Computed values

Within DFT (r2SCAN), AuAg5Sr6 [Cmmm] is found to have an electrons per atom (filled shells, Ag 4d) of 9.9, a band centre from the Fermi level (filled shells, Ag 4d) of -4.96 eV, an electrons per atom (filled shells, Au 5d) of 9.9 and a band centre from the Fermi level (filled shells, Au 5d) of -4.53 eV.

LiPb2BiTe4 [P2/m] was studied in r2SCAN+rVV10, where its volume equals 31.7 Å³ per atom.